Computed values

Within RPBE, a 6-atom Ni cluster on bare TaC(100) (lowest form found, unreacted with the surface) (remark: the same calculation in r2SCAN+rVV10 missed its lab check) is found to have an island binding energy per atom with respect to well-separated adatoms (> 0 if bound) of 0.68 eV, a reaction energy for cluster(N) → cluster(N−1) + isolated adatom, all adsorbed of 0.78 eV, a formation energy per atom with respect to bulk metal of 0.46 eV, an E_b/n relative to isolated gas-phase atoms (positive = bound) of 3.67 eV, an E_4 + E_2 − E_N (adsorbed clusters, N the total number of atoms) of 0.48 eV and an E_3 + E_3 − E_N (adsorbed clusters, N the total number of atoms) of 0.71 eV. Within GGA-PBEsol, an adsorbed In6 cluster on the basal plane of monolayer 1T-HfS2 (best structure from the search, no reaction with the substrate) (remark: the same calculation in r2SCAN+rVV10 missed its lab check; a larger cell may hold a lower, longer shape) is found to have an island binding energy per atom with respect to well-separated adatoms (> 0 if bound) of -0.26 eV, a reaction energy for cluster(N) → cluster(N−1) + isolated adatom, all adsorbed of -0.57 eV, an E_b/n relative to isolated gas-phase atoms (positive = bound) of 2.25 eV, an E_4 + E_2 − E_N (adsorbed clusters, N the total number of atoms) of -0.76 eV and an E_3 + E_3 − E_N (adsorbed clusters, N the total number of atoms) of -0.83 eV. Within rev-vdW-DF2, Mg_5 on the (101) surface of α-cristobalite SiO2 bearing 4.9 F atoms per nm² (best structure from the search, no reaction with the substrate) (remark: the same calculation in r2SCAN+rVV10 missed its lab check) is found to have an island binding energy per atom with respect to well-separated adatoms (> 0 if bound) of 0.21 eV, a reaction energy for cluster(N) → cluster(N−1) + isolated adatom, all adsorbed of 0.24 eV, a formation energy per atom with respect to bulk metal of 1.03 eV, an E_b/n relative to isolated gas-phase atoms (positive = bound) of 0.34 eV and an E_3 + E_2 − E_N (adsorbed clusters, N the total number of atoms) of 0.78 eV. Within HSE06+D3(BJ)//r2SCAN+rVV10, a 4-atom zinc cluster supported on the bare (10-10) surface of wurtzite ZnO (best structure from the search, no reaction with the substrate) (remark: the same calculation in r2SCAN+rVV10 missed its lab check) is found to have an island binding energy per atom with respect to well-separated adatoms (> 0 if bound) of 0.01 eV, an E_b/n relative to isolated gas-phase atoms (positive = bound) of 0.94 eV and an E_2 + E_2 − E_N (adsorbed clusters, N the total number of atoms) of 0.29 eV. Within r2SCAN+rVV10, Zn_5/β-Mo2N(001) (bare surface) (best structure from the search, no reaction with the substrate) (remark: this method missed its lab check; the slab's magnetism may be an artefact) is found to have an island binding energy per atom with respect to well-separated adatoms (> 0 if bound) of 0.17 eV, a reaction energy for cluster(N) → cluster(N−1) + isolated adatom, all adsorbed of 0.42 eV, a formation energy per atom with respect to bulk metal of -0.28 eV, an E_b/n relative to isolated gas-phase atoms (positive = bound) of 1.97 eV and an E_3 + E_2 − E_N (adsorbed clusters, N the total number of atoms) of 1.21 eV. an adsorbed Fe5 cluster on the basal plane of monolayer 1T-PtSe2 (best structure from the search, no reaction with the substrate) was studied in r2SCAN+rVV10 (remark: this method missed its lab check; rests on an intact structure that is metastable against reacting with the surface), where its island binding energy per atom with respect to well-separated adatoms (> 0 if bound) equals 0.79 eV, its reaction energy for cluster(N) → cluster(N−1) + isolated adatom, all adsorbed equals 1.17 eV, its formation energy per atom with respect to bulk metal equals 1.92 eV and its E_b/n relative to isolated gas-phase atoms (positive = bound) equals 2.97 eV. Within GGA-PBEsol, a 3-atom Sb cluster on bare RuO2(110) (lowest form found, unreacted with the surface) (remark: the same calculation in r2SCAN+rVV10 missed its lab check; the slab's magnetism may be an artefact) is found to have an island binding energy per atom with respect to well-separated adatoms (> 0 if bound) of 0.41 eV, a reaction energy for cluster(N) → cluster(N−1) + isolated adatom, all adsorbed of 0.51 eV and an E_b/n relative to isolated gas-phase atoms (positive = bound) of 3.53 eV. a 3-atom Au cluster on bare NiAl(110) (lowest form found, unreacted with the surface) was studied in r2SCAN+rVV10 (remark: this method missed its lab check), where its island binding energy per atom with respect to well-separated adatoms (> 0 if bound) equals 0.08 eV, its reaction energy for cluster(N) → cluster(N−1) + isolated adatom, all adsorbed equals 0.17 eV, its formation energy per atom with respect to bulk metal equals 0.08 eV and its E_b/n relative to isolated gas-phase atoms (positive = bound) equals 3.74 eV. a 2-atom Au cluster on TiN(111), with a full layer of F in the places of the next N (lowest form found, unreacted with the surface) was studied in GGA-PBEsol (remark: the same calculation in r2SCAN+rVV10 missed its lab check; the intact adatom is only metastable; a cluster changed between flat and heaped in this method; an idealized termination), where its island binding energy per atom with respect to well-separated adatoms (> 0 if bound) equals 1.10 eV and its reaction energy for cluster(N) → cluster(N−1) + isolated adatom, all adsorbed equals 2.19 eV. Mg_2 on monolayer h-BN (best structure from the search, no reaction with the substrate) was studied in GGA-PBEsol (remark: the same calculation in r2SCAN+rVV10 missed its lab check), where its island binding energy per atom with respect to well-separated adatoms (> 0 if bound) equals 0.09 eV, its reaction energy for cluster(N) → cluster(N−1) + isolated adatom, all adsorbed equals 0.18 eV, its formation energy per atom with respect to bulk metal equals 1.56 eV and its E_b/n relative to isolated gas-phase atoms (positive = bound) equals 0.15 eV. 5-atom Nb cluster on a free-standing MoS2 monolayer with 1/16 of the top-layer S atoms removed (best structure from the search, no reaction with the substrate) was studied in GGA-PBEsol (remark: the same calculation in r2SCAN+rVV10 missed its lab check; each separated part has a vacancy of its own; rests on an intact structure that is metastable against reacting with the surface), where its island binding energy per atom with respect to well-separated adatoms (> 0 if bound) equals -0.37 eV, its reaction energy for cluster(N) → cluster(N−1) + isolated adatom, all adsorbed equals -0.61 eV and its E_3 + E_2 − E_N (adsorbed clusters, N the total number of atoms) equals 0.05 eV. a 3-atom Zn cluster on graphene (lowest form found, unreacted with the surface) was studied in r2SCAN+rVV10 (remark: this method missed its lab check), where its island binding energy per atom with respect to well-separated adatoms (> 0 if bound) equals 0.17 eV, its reaction energy for cluster(N) → cluster(N−1) + isolated adatom, all adsorbed equals 0.41 eV, its formation energy per atom with respect to bulk metal equals 1.37 eV and its E_b/n relative to isolated gas-phase atoms (positive = bound) equals 0.31 eV. a 5-atom Zn cluster on Cu(111) (lowest form found, unreacted with the surface) was studied in RPBE (remark: the same calculation in r2SCAN+rVV10 missed its lab check; a larger cell may hold a lower, longer shape), where its island binding energy per atom with respect to well-separated adatoms (> 0 if bound) equals 0.02 eV, its reaction energy for cluster(N) → cluster(N−1) + isolated adatom, all adsorbed equals 0.16 eV, its formation energy per atom with respect to bulk metal equals -0.01 eV, its E_b/n relative to isolated gas-phase atoms (positive = bound) equals 0.75 eV and its E_3 + E_2 − E_N (adsorbed clusters, N the total number of atoms) equals 0.14 eV. Within GGA-PBEsol, a 2-atom Cu cluster on bare C54-TiSi2(001) (lowest-energy configuration found, surface reaction allowed) (remark: the same calculation in r2SCAN+rVV10 missed its lab check; may include a change of the surface itself; it reacts with the surface, and a lower structure may well be missing; the thin slab distorts; the surface is metastable, as it has a lower form) is found to have an island binding energy per atom with respect to well-separated adatoms (> 0 if bound) of 0.26 eV. a supported Au_2 cluster on NH2- and NH-covered β-Si3N4(10-10) (4.5 and 4.5 per nm², respectively) (best structure from the search, no reaction with the substrate) was studied in rev-vdW-DF2 (remark: the same calculation in r2SCAN+rVV10 missed its lab check; may include a change of the surface itself), where its island binding energy per atom with respect to well-separated adatoms (> 0 if bound) equals 1.29 eV, its reaction energy for cluster(N) → cluster(N−1) + isolated adatom, all adsorbed equals 2.59 eV, its formation energy per atom with respect to bulk metal equals 0.92 eV and its E_b/n relative to isolated gas-phase atoms (positive = bound) equals 2.45 eV. Within HSE06+D3(BJ)//r2SCAN+rVV10, a 2-atom niobium nucleus on the clean monoclinic HfO2(-111) surface (best structure from the search, no reaction with the substrate) (remark: the same calculation in r2SCAN+rVV10 missed its lab check; rests on an intact structure that is metastable against reacting with the surface) is found to have an island binding energy per atom with respect to well-separated adatoms (> 0 if bound) of 1.26 eV and a reaction energy for cluster(N) → cluster(N−1) + isolated adatom, all adsorbed of 2.51 eV. Within r2SCAN+rVV10, bismuth cluster (n = 4) on a monolayer MoSe2 support (best structure from the search, no reaction with the substrate) (remark: this method missed its lab check) is found to have an island binding energy per atom with respect to well-separated adatoms (> 0 if bound) of 1.81 eV, a reaction energy for cluster(N) → cluster(N−1) + isolated adatom, all adsorbed of 3.08 eV, an E_b/n relative to isolated gas-phase atoms (positive = bound) of 2.14 eV and an E_2 + E_2 − E_N (adsorbed clusters, N the total number of atoms) of 3.22 eV. Within r2SCAN+rVV10, Fe3 cluster on Ir(111) (best structure from the search, no reaction with the substrate) (remark: this method missed its lab check) is found to have an island binding energy per atom with respect to well-separated adatoms (> 0 if bound) of 0.07 eV, a reaction energy for cluster(N) → cluster(N−1) + isolated adatom, all adsorbed of 0.20 eV, a formation energy per atom with respect to bulk metal of 0.30 eV and an E_b/n relative to isolated gas-phase atoms (positive = bound) of 4.58 eV. Sb_3 on clean RuAl(110) (best structure from the search, no reaction with the substrate) was studied in r2SCAN+rVV10 (remark: this method missed its lab check; the program warned about an electronic state; the slab's magnetism may be an artefact), where its island binding energy per atom with respect to well-separated adatoms (> 0 if bound) equals 0.00 eV, its reaction energy for cluster(N) → cluster(N−1) + isolated adatom, all adsorbed equals -0.03 eV and its E_b/n relative to isolated gas-phase atoms (positive = bound) equals 4.35 eV. Co_3 adsorbed on the (2×1) O/Mo(110) surface with 0.50 ML O in triply coordinated sites (lowest-energy configuration found, surface reaction allowed) was studied in RPBE (remark: the same calculation in r2SCAN+rVV10 missed its lab check; it reacts with the surface, and a lower structure may well be missing), where its island binding energy per atom with respect to well-separated adatoms (> 0 if bound) equals 0.36 eV, its formation energy per atom with respect to bulk metal equals 1.15 eV and its E_b/n relative to isolated gas-phase atoms (positive = bound) equals 3.20 eV. antimony cluster (n = 6) on a monolayer MoTe2 support (best structure from the search, no reaction with the substrate) was studied in rev-vdW-DF2 (remark: the same calculation in r2SCAN+rVV10 missed its lab check), where its island binding energy per atom with respect to well-separated adatoms (> 0 if bound) equals 1.96 eV, its reaction energy for cluster(N) → cluster(N−1) + isolated adatom, all adsorbed equals 2.41 eV, its E_b/n relative to isolated gas-phase atoms (positive = bound) equals 2.53 eV, its E_4 + E_2 − E_N (adsorbed clusters, N the total number of atoms) equals 1.21 eV and its E_3 + E_3 − E_N (adsorbed clusters, N the total number of atoms) equals 2.33 eV. Within GGA-PBEsol, a 5-atom Ru cluster on fluorinated α-Al2O3(0001), with 15.3 bridging F per nm² (lowest form found, unreacted with the surface) (remark: the same calculation in r2SCAN+rVV10 missed its lab check) is found to have an island binding energy per atom with respect to well-separated adatoms (> 0 if bound) of 4.00 eV, a reaction energy for cluster(N) → cluster(N−1) + isolated adatom, all adsorbed of 5.43 eV, a formation energy per atom with respect to bulk metal of 3.75 eV, an E_b/n relative to isolated gas-phase atoms (positive = bound) of 4.02 eV and an E_3 + E_2 − E_N (adsorbed clusters, N the total number of atoms) of 6.50 eV. Within rev-vdW-DF2, 2-atom Ru cluster on H-covered Ge(100)-(2×1), each dimer atom bearing one H (lowest-energy configuration found, surface reaction allowed) (remark: the same calculation in r2SCAN+rVV10 missed its lab check; an atom lies within the surface; it reacts with the surface, and a lower structure may well be missing) is found to have an island binding energy per atom with respect to well-separated adatoms (> 0 if bound) of -0.02 eV. Within r2SCAN+rVV10, a 5-atom Co cluster on bare CoSi2(111), ending in a Si-Co-Si trilayer (lowest form found, unreacted with the surface) (remark: this method missed its lab check; the flat form isn't level) is found to have an island binding energy per atom with respect to well-separated adatoms (> 0 if bound) of -0.76 eV, a reaction energy for cluster(N) → cluster(N−1) + isolated adatom, all adsorbed of -1.73 eV, an E_b/n relative to isolated gas-phase atoms (positive = bound) of 4.76 eV and an E_3 + E_2 − E_N (adsorbed clusters, N the total number of atoms) of -0.40 eV.